DFT results

According to rev-vdW-DF2, atomic hydrogen adsorbed on the Si-terminated (111) surface of NiSi2 with 6.9 preadsorbed iodine atoms per nm² (slab area 1.15 × 10⁻¹⁴ cm² per cell) has a shortest bond from adsorbate H to surface Si of 1.50 Å.
At the rev-vdW-DF2 level, atomic H adsorbed on Si-terminated tetragonal MoSi2(112) precovered with 6.5 I per nm² (1.24 nm² cell) (remark: the surface itself rearranges; the layer rearranges into a lower form than its reference) shows a shortest bond from adsorbate H to surface Si of 1.60 Å.